At the r2SCAN meta-GGA level, sulfur interstitial migration in IrAl in Pm-3m, no. 221 (highest saddle point along the three-dimensional migration path, S adjacent to 4 Al and 2 Ir) (remark: the real crystal is probably full of vacancies, unlike this ideal one) shows a partial charge on sulfur from Bader analysis of -1.40 e and a S Bader volume of 15.0 Å^3.
According to r2SCAN on r2SCAN+rVV10 geometries, an S atom (bonded to H and C, and to Ga of the surface; donating an H bond to O) of intact adsorbed EtSH on amorphous InGaZnO4 with 6.9 OH groups/nm² (adsorbed at an areal density of 0.86/nm²) (remark: one small patch, and a learned potential made the glass; the surface is metastable, as it has a lower form) has a net Bader charge of the sulfur atom in the ground state of -0.10 e, a S Bader charge (core-hole state, incl. hole charge) of -0.11 e and a screening electrons gained by the adsorbate with the core hole (Bader count, which overstates charge transfer) of 0.23.
According to r2SCAN meta-GGA, S trapped at a vacancy of Si in NiSi in Pnma (S next to 6 Ni and 2 Si) has a partial charge on sulfur from Bader analysis of -0.62 e and a S Bader volume of 14.7 Å^3.
At the r2SCAN meta-GGA level, S_O at the (0001) I1 stacking fault in ZnO (zinc(II) oxide) in P63mc, no. 186 (charge state 0) shows a QTAIM charge of S in the site adjacent to the fault plane of -1.00 e, a nearest-neighbour distance of S at the site closest to the fault plane of 2.24 Å, a sulfur Bader net charge away from the fault (bulk-like site) of -1.00 e, a nearest-neighbor distance of S far from the fault of 2.239 Å and a defect relaxation volume away from the fault, in the bulk-like region of 11.9 Å^3.
At the r2SCAN on r2SCAN+rVV10 geometries level, an S atom (bonded to 2 H, and to Ir of the surface) of intact adsorbed H2S on Ir(111) with one fcc-bound O atom per four top-layer Ir atoms (2×2 periodicity) (adsorbed at an areal density of 0.98/nm²) shows a net Bader charge of the sulfur atom in the ground state of 0.14 e, a S Bader charge (core-hole state, incl. hole charge) of -0.10 e and a screening electrons gained by the adsorbate with the core hole (Bader count, which overstates charge transfer) of 0.64.
At the r2SCAN meta-GGA level, an interstitial hydrogen atom in 2H-molybdenum(IV) sulfide (2H polytype, at the measured lattice, charge -1, atom: S with 1 H at 1.44 Å and 3 Mo at 2.43 to 2.74 Å, 1.4 Å from the defect) shows a net Bader charge on S in the ground state of -0.43 e and a defect-induced change in the Bader charge on sulfur of 0.19 e.
At the r2SCAN on r2SCAN+rVV10 geometries level, an S atom (in O2S; bonded to 2 O, and to Si of the surface) of reacted SO2 (inserted into a surface Si-Si bond) on H-terminated Si(100)-(2×1) (one H per dimer atom) (adsorbed at an areal density of 0.85/nm²) (remark: other products may be lower) shows a net Bader charge of the sulfur atom in the ground state of 1.28 e.
According to r2SCAN meta-GGA, an interstitial hydrogen atom paired with nitrogen substituting for sulfur in 2H-tungsten disulphide in P63/mmc, no. 194 (2H polytype, at the measured lattice, charge 0, atom: S with 3 W at 2.40 to 2.42 Å, 3.1 Å from the defect) has a net Bader charge on S in the ground state of -0.70 e and a defect-induced change in the Bader charge on sulfur of -0.01 e.
According to r2SCAN on r2SCAN+rVV10 geometries, an S atom (bonded to 3 Si of the surface) of adsorbed atomic S on uncovered (111) face of CoSi2 with a terminal silicon–cobalt–silicon trilayer (adsorbed at an areal density of 0.91/nm²) (remark: a bond of the surface opens) has a net Bader charge of the sulfur atom in the ground state of -1.18 e, a S Bader charge (core-hole state, incl. hole charge) of -0.82 e and a screening electrons gained by the adsorbate with the core hole (Bader count, which overstates charge transfer) of 0.64.
According to r2SCAN on r2SCAN+rVV10 geometries, an S atom (in F2S; bonded to 2 F, and to O of the surface) of reacted SF4 (split into F2OS (with O from the slab, with no bond to the surface), HF (with H from the slab, with no bond to the surface) and F (on Al)) on amorphous Al2O3 with 7.2 OH groups/nm² (adsorbed at an areal density of 0.90/nm²) (remark: one small patch, and a learned potential made the glass; the surface is metastable, as it has a lower form; other products may be lower; less sure, as electrons probably drifted into a level that the hole pulls down) has a S Bader charge (core-hole state, incl. hole charge) of 2.28 e and a screening electrons gained by the adsorbate with the core hole (Bader count, which overstates charge transfer) of 0.63.
At the r2SCAN on r2SCAN+rVV10 geometries level, an S atom (bonded to H and C, and to Cu of the surface) of intact adsorbed PhSH on bare Cu(111) slab (adsorbed at an areal density of 1.14/nm²) shows a net Bader charge of the sulfur atom in the ground state of 0.09 e, a S Bader charge (core-hole state, incl. hole charge) of -0.11 e and a screening electrons gained by the adsorbate with the core hole (Bader count, which overstates charge transfer) of 0.66.
According to r2SCAN on r2SCAN+rVV10 geometries, an S atom (in F2S; bonded to 2 F, and to Ta of the surface) of reacted SF6 (split into F2S (on Ta) and 4 × F (on Ta)) on distorted form of the adsorbate-free c-TaN(100) surface (adsorbed at an areal density of 0.65/nm²) (remark: the thin slab distorts; the surface is metastable, as it has a lower form; other products may be lower) has a net Bader charge of the sulfur atom in the ground state of 1.32 e, a S Bader charge (core-hole state, incl. hole charge) of 0.88 e and a screening electrons gained by the adsorbate with the core hole (Bader count, which overstates charge transfer) of 1.06.
According to r2SCAN on r2SCAN+rVV10 geometries, an S atom (bonded to H and C, and to 2 Mo of the surface) of intact adsorbed BuSH on bare Mo(110) slab (adsorbed at an areal density of 0.89/nm²) (remark: at best metastable, as a reacted form is lower) has a net Bader charge of the sulfur atom in the ground state of -0.21 e, a S Bader charge (core-hole state, incl. hole charge) of -0.39 e and a screening electrons gained by the adsorbate with the core hole (Bader count, which overstates charge transfer) of 0.76.
According to r2SCAN on r2SCAN+rVV10 geometries, an S atom (bonded to 3 Ru of the surface) of adsorbed atomic S on Ru(0001) fully covered with fcc-site H (adsorbed at an areal density of 0.99/nm²) has a net Bader charge of the sulfur atom in the ground state of -0.33 e, a S Bader charge (core-hole state, incl. hole charge) of -0.36 e and a screening electrons gained by the adsorbate with the core hole (Bader count, which overstates charge transfer) of 1.03.
According to r2SCAN on r2SCAN+rVV10 geometries, an S atom (in ClOS; bonded to O and Cl) of reacted SOCl2 (split into ClOS (on Si) and Cl (on Ge)) on Si0.5Ge0.5(100)-(2×1), with one H on each dimer atom (coverage 0.82 per nm²) (remark: one random arrangement of the alloy; other products may be lower; less sure, as electrons probably drifted into a level that the hole pulls down) has a S Bader charge (core-hole state, incl. hole charge) of 0.70 e and a screening electrons gained by the adsorbate with the core hole (Bader count, which overstates charge transfer) of 0.38.
At the r2SCAN (VASP) level, S substituting for Sb at an intrinsic stacking fault (ISF) on (111) in InSb (indium(III) antimonide) in F-43m, no. 216 (charge state +1) shows a QTAIM charge of S in the site adjacent to the fault plane of -0.9 e, a distance from S on the site closest to the fault plane to its nearest In neighbor of 2.739 Å, an off-site shift Δr(S) at the site closest to the fault of 0.02 Å, a sulfur Bader net charge away from the fault (bulk-like site) of -0.9 e, a d_min(S–In) far from the fault of 2.734 Å and a distance of the S atom from its ideal site in the bulk-like region far from the fault of 0.01 Å.
According to r2SCAN on r2SCAN+rVV10 geometries, an S atom (in a molecule with no bond to the surface; bonded to H and C; accepting an H bond from O, donating an H bond to O) of intact adsorbed PhSH on amorphous SiO2 with 4.1 OH per nm² (coverage 0.69 per nm²) (remark: one small patch, and a learned potential made the glass; the surface is metastable, as it has a lower form) has a net Bader charge of the sulfur atom in the ground state of 0.01 e, a S Bader charge (core-hole state, incl. hole charge) of -0.05 e and a screening electrons gained by the adsorbate with the core hole (Bader count, which overstates charge transfer) of 0.11.
According to r2SCAN on r2SCAN+rVV10 geometries, an S atom (bonded to 2 H, and to Hf of the surface) of intact adsorbed H2S on amorphous HfO2 with 6.7 OH groups/nm² (adsorbed at an areal density of 0.84/nm²) (remark: one small patch, and a learned potential made the glass) has a net Bader charge of the sulfur atom in the ground state of -0.04 e, a S Bader charge (core-hole state, incl. hole charge) of -0.08 e and a screening electrons gained by the adsorbate with the core hole (Bader count, which overstates charge transfer) of 0.19.
At the r2SCAN (VASP) level, S substituting for As at an intrinsic stacking fault (ISF) on (111) in GaAs (gallium(III) arsenide) in F-43m, no. 216 (charge state +1) shows a QTAIM charge of S in the site adjacent to the fault plane of -0.9 e, a distance from S on the site closest to the fault plane to its nearest Ga neighbor of 2.490 Å, an off-site shift Δr(S) at the site closest to the fault of 0.00 Å, a sulfur Bader net charge away from the fault (bulk-like site) of -0.9 e, a d_min(S–Ga) far from the fault of 2.490 Å and a distance of the S atom from its ideal site in the bulk-like region far from the fault of 0.00 Å.